- rhombohedral Sr4O3F2(0001) in R-3m, rhombohedral: r²SCAN ionization potential (IP) 6.12 eV